Relaxed structures from a DFT study of atomic H adsorbed on Ir(111) precovered with 4.8 I per nm²

They can include metastable forms and reference structures, such as a clean host or a free molecule. Learned potentials proposed many of the starting structures, and made any amorphous part.

A slab (HI5Ir96), relaxed in rev-vdW-DF2 with the first 64 atoms held:
102
Lattice="10.9144 0 0 -5.4572 9.4522 0 0 0 27.5" pbc="T T F"
Ir 1.364 0.788 6
Ir 4.093 0.788 6
Ir 6.822 0.788 6
Ir 9.55 0.788 6
Ir 0 3.151 6
Ir 2.729 3.151 6
Ir 5.457 3.151 6
Ir 8.186 3.151 6
Ir -1.364 5.514 6
Ir 1.364 5.514 6
Ir 4.093 5.514 6
Ir 6.822 5.514 6
Ir -2.729 7.877 6
Ir 0 7.877 6
Ir 2.729 7.877 6
Ir 5.457 7.877 6
Ir 0 0 8.228
Ir 2.729 0 8.228
Ir 5.457 0 8.228
Ir 8.186 0 8.228
Ir -1.364 2.363 8.228
Ir 1.364 2.363 8.228
Ir 4.093 2.363 8.228
Ir 6.822 2.363 8.228
Ir -2.729 4.726 8.228
Ir 0 4.726 8.228
Ir 2.729 4.726 8.228
Ir 5.457 4.726 8.228
Ir -4.093 7.089 8.228
Ir -1.364 7.089 8.228
Ir 1.364 7.089 8.228
Ir 4.093 7.089 8.228
Ir 0 1.575 10.456
Ir 2.729 1.575 10.456
Ir 5.457 1.575 10.456
Ir 8.186 1.575 10.456
Ir -1.364 3.938 10.456
Ir 1.364 3.938 10.456
Ir 4.093 3.938 10.456
Ir 6.822 3.938 10.456
Ir -2.729 6.301 10.456
Ir 0 6.301 10.456
Ir 2.729 6.301 10.456
Ir 5.457 6.301 10.456
Ir -4.093 8.665 10.456
Ir -1.364 8.665 10.456
Ir 1.364 8.665 10.456
Ir 4.093 8.665 10.456
Ir 1.364 0.788 12.684
Ir 4.093 0.788 12.684
Ir 6.822 0.788 12.684
Ir 9.55 0.788 12.684
Ir 0 3.151 12.684
Ir 2.729 3.151 12.684
Ir 5.457 3.151 12.684
Ir 8.186 3.151 12.684
Ir -1.364 5.514 12.684
Ir 1.364 5.514 12.684
Ir 4.093 5.514 12.684
Ir 6.822 5.514 12.684
Ir -2.729 7.877 12.684
Ir 0 7.877 12.684
Ir 2.729 7.877 12.684
Ir 5.457 7.877 12.684
Ir 8.183 0.015 14.91
Ir -1.352 2.355 14.915
Ir 1.377 2.359 14.887
Ir 4.091 2.358 14.934
Ir 6.823 2.368 14.909
Ir -0.011 4.725 14.921
Ir 2.74 4.733 14.922
Ir 5.465 4.719 14.883
Ir 8.184 4.718 14.915
Ir -4.087 7.093 14.935
Ir -1.363 7.088 14.885
Ir 1.363 7.084 14.901
Ir 4.099 7.084 14.898
Ir 0.011 9.446 14.926
Ir 5.452 9.441 14.91
Ir -2.712 9.45 14.898
Ir 0.012 1.579 17.071
Ir 2.763 1.591 17.096
Ir 5.465 1.56 17.14
Ir 8.197 1.575 17.108
Ir -1.329 3.92 17.116
Ir 1.377 3.939 17.068
Ir 4.074 3.926 17.11
Ir 6.805 3.942 17.076
Ir -2.722 6.295 17.096
Ir 0.011 6.267 17.098
Ir 2.716 6.265 17.088
Ir 5.469 6.305 17.095
Ir -4.089 8.632 17.088
Ir -1.342 8.659 17.089
Ir 1.356 8.685 17.083
Ir 4.119 8.666 17.082
H 5.469 1.496 18.744
I 1.45 0.764 19.342
I 2.733 7.896 19.333
I 5.352 4.801 19.374
I -1.362 7.051 19.373
I 8.836 2.766 19.494

A slab (HI5Ir96), relaxed in rev-vdW-DF2 with the first 64 atoms held:
102
Lattice="10.9144 0 0 -5.4572 9.4522 0 0 0 27.5" pbc="T T F"
Ir 1.364 0.788 6
Ir 4.093 0.788 6
Ir 6.822 0.788 6
Ir 9.55 0.788 6
Ir 0 3.151 6
Ir 2.729 3.151 6
Ir 5.457 3.151 6
Ir 8.186 3.151 6
Ir -1.364 5.514 6
Ir 1.364 5.514 6
Ir 4.093 5.514 6
Ir 6.822 5.514 6
Ir -2.729 7.877 6
Ir 0 7.877 6
Ir 2.729 7.877 6
Ir 5.457 7.877 6
Ir 0 0 8.228
Ir 2.729 0 8.228
Ir 5.457 0 8.228
Ir 8.186 0 8.228
Ir -1.364 2.363 8.228
Ir 1.364 2.363 8.228
Ir 4.093 2.363 8.228
Ir 6.822 2.363 8.228
Ir -2.729 4.726 8.228
Ir 0 4.726 8.228
Ir 2.729 4.726 8.228
Ir 5.457 4.726 8.228
Ir -4.093 7.089 8.228
Ir -1.364 7.089 8.228
Ir 1.364 7.089 8.228
Ir 4.093 7.089 8.228
Ir 0 1.575 10.456
Ir 2.729 1.575 10.456
Ir 5.457 1.575 10.456
Ir 8.186 1.575 10.456
Ir -1.364 3.938 10.456
Ir 1.364 3.938 10.456
Ir 4.093 3.938 10.456
Ir 6.822 3.938 10.456
Ir -2.729 6.301 10.456
Ir 0 6.301 10.456
Ir 2.729 6.301 10.456
Ir 5.457 6.301 10.456
Ir -4.093 8.665 10.456
Ir -1.364 8.665 10.456
Ir 1.364 8.665 10.456
Ir 4.093 8.665 10.456
Ir 1.364 0.788 12.684
Ir 4.093 0.788 12.684
Ir 6.822 0.788 12.684
Ir 9.55 0.788 12.684
Ir 0 3.151 12.684
Ir 2.729 3.151 12.684
Ir 5.457 3.151 12.684
Ir 8.186 3.151 12.684
Ir -1.364 5.514 12.684
Ir 1.364 5.514 12.684
Ir 4.093 5.514 12.684
Ir 6.822 5.514 12.684
Ir -2.729 7.877 12.684
Ir 0 7.877 12.684
Ir 2.729 7.877 12.684
Ir 5.457 7.877 12.684
Ir 0.007 0.009 14.895
Ir 5.463 0.007 14.899
Ir 8.168 0.001 14.921
Ir -1.362 2.359 14.885
Ir 1.371 2.359 14.917
Ir 4.089 2.359 14.932
Ir 6.825 2.37 14.928
Ir 0.003 4.731 14.934
Ir 2.731 4.718 14.886
Ir 5.456 4.712 14.897
Ir 8.189 4.717 14.901
Ir -4.09 7.101 14.912
Ir -1.367 7.083 14.912
Ir 1.375 7.089 14.901
Ir 4.103 7.077 14.917
Ir -2.708 9.447 14.912
Ir -0.016 1.572 17.077
Ir 2.75 1.556 17.112
Ir 5.47 1.579 17.143
Ir 8.184 1.554 17.106
Ir -1.352 3.941 17.096
Ir 1.368 3.935 17.093
Ir 4.099 3.921 17.095
Ir 6.814 3.915 17.079
Ir -2.702 6.306 17.084
Ir 0.005 6.269 17.088
Ir 2.76 6.307 17.096
Ir 5.441 6.338 17.087
Ir -4.096 8.666 17.111
Ir -1.356 8.662 17.069
Ir 1.415 8.672 17.099
Ir 4.098 8.652 17.06
H 5.482 1.634 18.746
I 6.83 5.535 19.331
I 0.088 7.813 19.339
I 9.455 2.411 19.375
I 2.732 4.68 19.372
I 2.036 0.388 19.499

A slab (HI5Ir96), relaxed in rev-vdW-DF2 with the first 64 atoms held:
102
Lattice="10.9144 0 0 -5.4572 9.4522 0 0 0 27.5" pbc="T T F"
Ir 1.364 0.788 6
Ir 4.093 0.788 6
Ir 6.822 0.788 6
Ir 9.55 0.788 6
Ir 0 3.151 6
Ir 2.729 3.151 6
Ir 5.457 3.151 6
Ir 8.186 3.151 6
Ir -1.364 5.514 6
Ir 1.364 5.514 6
Ir 4.093 5.514 6
Ir 6.822 5.514 6
Ir -2.729 7.877 6
Ir 0 7.877 6
Ir 2.729 7.877 6
Ir 5.457 7.877 6
Ir 0 0 8.228
Ir 2.729 0 8.228
Ir 5.457 0 8.228
Ir 8.186 0 8.228
Ir -1.364 2.363 8.228
Ir 1.364 2.363 8.228
Ir 4.093 2.363 8.228
Ir 6.822 2.363 8.228
Ir -2.729 4.726 8.228
Ir 0 4.726 8.228
Ir 2.729 4.726 8.228
Ir 5.457 4.726 8.228
Ir -4.093 7.089 8.228
Ir -1.364 7.089 8.228
Ir 1.364 7.089 8.228
Ir 4.093 7.089 8.228
Ir 0 1.575 10.456
Ir 2.729 1.575 10.456
Ir 5.457 1.575 10.456
Ir 8.186 1.575 10.456
Ir -1.364 3.938 10.456
Ir 1.364 3.938 10.456
Ir 4.093 3.938 10.456
Ir 6.822 3.938 10.456
Ir -2.729 6.301 10.456
Ir 0 6.301 10.456
Ir 2.729 6.301 10.456
Ir 5.457 6.301 10.456
Ir -4.093 8.665 10.456
Ir -1.364 8.665 10.456
Ir 1.364 8.665 10.456
Ir 4.093 8.665 10.456
Ir 1.364 0.788 12.684
Ir 4.093 0.788 12.684
Ir 6.822 0.788 12.684
Ir 9.55 0.788 12.684
Ir 0 3.151 12.684
Ir 2.729 3.151 12.684
Ir 5.457 3.151 12.684
Ir 8.186 3.151 12.684
Ir -1.364 5.514 12.684
Ir 1.364 5.514 12.684
Ir 4.093 5.514 12.684
Ir 6.822 5.514 12.684
Ir -2.729 7.877 12.684
Ir 0 7.877 12.684
Ir 2.729 7.877 12.684
Ir 5.457 7.877 12.684
Ir 5.463 0.004 14.924
Ir -1.351 2.349 14.925
Ir 4.086 2.344 14.911
Ir 1.37 2.367 14.915
Ir 6.833 2.353 14.904
Ir 0.004 4.731 14.887
Ir 2.747 4.717 14.908
Ir 5.465 4.727 14.899
Ir 8.178 4.725 14.919
Ir -4.086 7.095 14.883
Ir -1.354 7.079 14.928
Ir 1.364 7.095 14.9
Ir 4.091 7.083 14.933
Ir -5.444 9.444 14.915
Ir -2.726 9.442 14.916
Ir 2.732 9.448 14.886
Ir 5.453 1.543 17.085
Ir 0.012 1.598 17.12
Ir 2.733 1.569 17.111
Ir 8.222 1.581 17.1
Ir -1.361 3.934 17.066
Ir 1.364 3.93 17.07
Ir 4.088 3.944 17.076
Ir 6.874 3.93 17.089
Ir -2.698 6.272 17.106
Ir -0.02 6.308 17.096
Ir 2.765 6.302 17.088
Ir 5.46 6.292 17.097
Ir -4.077 8.634 17.077
Ir -1.342 8.661 17.139
Ir 1.368 8.667 17.091
Ir 4.107 8.652 17.094
H -1.273 8.666 18.741
I 5.437 3.125 19.331
I 1.357 5.598 19.344
I 8.227 0.015 19.369
I 6.817 6.972 19.37
I 1.382 1.548 19.502

A slab (HI5Ir96), relaxed in rev-vdW-DF2 with the first 64 atoms held:
102
Lattice="10.9144 0 0 -5.4572 9.4522 0 0 0 27.5" pbc="T T F"
Ir 1.364 0.788 6
Ir 4.093 0.788 6
Ir 6.822 0.788 6
Ir 9.55 0.788 6
Ir 0 3.151 6
Ir 2.729 3.151 6
Ir 5.457 3.151 6
Ir 8.186 3.151 6
Ir -1.364 5.514 6
Ir 1.364 5.514 6
Ir 4.093 5.514 6
Ir 6.822 5.514 6
Ir -2.729 7.877 6
Ir 0 7.877 6
Ir 2.729 7.877 6
Ir 5.457 7.877 6
Ir 0 0 8.228
Ir 2.729 0 8.228
Ir 5.457 0 8.228
Ir 8.186 0 8.228
Ir -1.364 2.363 8.228
Ir 1.364 2.363 8.228
Ir 4.093 2.363 8.228
Ir 6.822 2.363 8.228
Ir -2.729 4.726 8.228
Ir 0 4.726 8.228
Ir 2.729 4.726 8.228
Ir 5.457 4.726 8.228
Ir -4.093 7.089 8.228
Ir -1.364 7.089 8.228
Ir 1.364 7.089 8.228
Ir 4.093 7.089 8.228
Ir 0 1.575 10.456
Ir 2.729 1.575 10.456
Ir 5.457 1.575 10.456
Ir 8.186 1.575 10.456
Ir -1.364 3.938 10.456
Ir 1.364 3.938 10.456
Ir 4.093 3.938 10.456
Ir 6.822 3.938 10.456
Ir -2.729 6.301 10.456
Ir 0 6.301 10.456
Ir 2.729 6.301 10.456
Ir 5.457 6.301 10.456
Ir -4.093 8.665 10.456
Ir -1.364 8.665 10.456
Ir 1.364 8.665 10.456
Ir 4.093 8.665 10.456
Ir 1.364 0.788 12.684
Ir 4.093 0.788 12.684
Ir 6.822 0.788 12.684
Ir 9.55 0.788 12.684
Ir 0 3.151 12.684
Ir 2.729 3.151 12.684
Ir 5.457 3.151 12.684
Ir 8.186 3.151 12.684
Ir -1.364 5.514 12.684
Ir 1.364 5.514 12.684
Ir 4.093 5.514 12.684
Ir 6.822 5.514 12.684
Ir -2.729 7.877 12.684
Ir 0 7.877 12.684
Ir 2.729 7.877 12.684
Ir 5.457 7.877 12.684
Ir 2.736 0.004 14.931
Ir -1.361 2.375 14.909
Ir 1.36 2.353 14.911
Ir 4.105 2.362 14.899
Ir 6.835 2.352 14.919
Ir -2.72 4.736 14.895
Ir 0.019 4.719 14.912
Ir 2.737 4.729 14.887
Ir 5.446 4.732 14.926
Ir -1.36 7.084 14.912
Ir 1.355 7.093 14.915
Ir 4.098 7.093 14.931
Ir 6.822 7.086 14.885
Ir -5.45 9.443 14.901
Ir 0 9.444 14.881
Ir 2.728 9.441 14.896
Ir 2.737 1.54 17.088
Ir 0.028 1.578 17.083
Ir 5.495 1.573 17.095
Ir 8.173 1.61 17.089
Ir -1.362 3.941 17.114
Ir 1.377 3.936 17.073
Ir 4.147 3.919 17.088
Ir 6.837 3.922 17.066
Ir -2.743 6.294 17.073
Ir 0.038 6.279 17.112
Ir 2.73 6.298 17.115
Ir 1.374 8.637 17.093
Ir -4.076 8.672 17.092
Ir -1.353 8.658 17.09
Ir 4.086 8.654 17.08
Ir 5.468 6.279 17.179
H 3.974 6.272 18.303
I 9.56 0.811 19.337
I 2.823 3.076 19.348
I -4.06 7.187 19.395
I 0.002 9.404 19.374
I -0.661 5.096 19.502

A slab (HI5Ir96), relaxed in rev-vdW-DF2 with the first 64 atoms held:
102
Lattice="10.9144 0 0 -5.4572 9.4522 0 0 0 27.5" pbc="T T F"
Ir 1.364 0.788 6
Ir 4.093 0.788 6
Ir 6.822 0.788 6
Ir 9.55 0.788 6
Ir 0 3.151 6
Ir 2.729 3.151 6
Ir 5.457 3.151 6
Ir 8.186 3.151 6
Ir -1.364 5.514 6
Ir 1.364 5.514 6
Ir 4.093 5.514 6
Ir 6.822 5.514 6
Ir -2.729 7.877 6
Ir 0 7.877 6
Ir 2.729 7.877 6
Ir 5.457 7.877 6
Ir 0 0 8.228
Ir 2.729 0 8.228
Ir 5.457 0 8.228
Ir 8.186 0 8.228
Ir -1.364 2.363 8.228
Ir 1.364 2.363 8.228
Ir 4.093 2.363 8.228
Ir 6.822 2.363 8.228
Ir -2.729 4.726 8.228
Ir 0 4.726 8.228
Ir 2.729 4.726 8.228
Ir 5.457 4.726 8.228
Ir -4.093 7.089 8.228
Ir -1.364 7.089 8.228
Ir 1.364 7.089 8.228
Ir 4.093 7.089 8.228
Ir 0 1.575 10.456
Ir 2.729 1.575 10.456
Ir 5.457 1.575 10.456
Ir 8.186 1.575 10.456
Ir -1.364 3.938 10.456
Ir 1.364 3.938 10.456
Ir 4.093 3.938 10.456
Ir 6.822 3.938 10.456
Ir -2.729 6.301 10.456
Ir 0 6.301 10.456
Ir 2.729 6.301 10.456
Ir 5.457 6.301 10.456
Ir -4.093 8.665 10.456
Ir -1.364 8.665 10.456
Ir 1.364 8.665 10.456
Ir 4.093 8.665 10.456
Ir 1.364 0.788 12.684
Ir 4.093 0.788 12.684
Ir 6.822 0.788 12.684
Ir 9.55 0.788 12.684
Ir 0 3.151 12.684
Ir 2.729 3.151 12.684
Ir 5.457 3.151 12.684
Ir 8.186 3.151 12.684
Ir -1.364 5.514 12.684
Ir 1.364 5.514 12.684
Ir 4.093 5.514 12.684
Ir 6.822 5.514 12.684
Ir -2.729 7.877 12.684
Ir 0 7.877 12.684
Ir 2.729 7.877 12.684
Ir 5.457 7.877 12.684
Ir 2.749 0.014 14.915
Ir 8.185 0.011 14.907
Ir -1.364 2.362 14.89
Ir 1.375 2.362 14.893
Ir 4.098 2.36 14.918
Ir 6.825 2.364 14.911
Ir -2.722 4.72 14.916
Ir 2.736 4.727 14.933
Ir 5.462 4.717 14.882
Ir -4.084 7.077 14.902
Ir -1.36 7.089 14.886
Ir 1.362 7.083 14.904
Ir 4.099 7.082 14.899
Ir 0.011 9.445 14.928
Ir 5.451 9.447 14.905
Ir 0.007 4.716 14.951
Ir 0.017 1.54 17.056
Ir 2.732 1.549 17.119
Ir 5.468 1.559 17.133
Ir 8.199 1.568 17.099
Ir -1.344 3.916 17.108
Ir 1.369 3.928 17.128
Ir 4.116 3.942 17.078
Ir 6.819 3.939 17.074
Ir -2.724 6.307 17.09
Ir 0.009 6.282 17.105
Ir 2.725 6.275 17.083
Ir 5.484 6.319 17.092
Ir -4.095 8.665 17.054
Ir -1.366 8.673 17.101
Ir 1.359 8.681 17.083
Ir 4.146 8.674 17.093
H 5.472 1.5 18.736
I 2.732 7.872 19.327
I 5.5 4.817 19.367
I -1.394 7.089 19.364
I 8.977 2.63 19.469
I 1.998 2.654 19.481
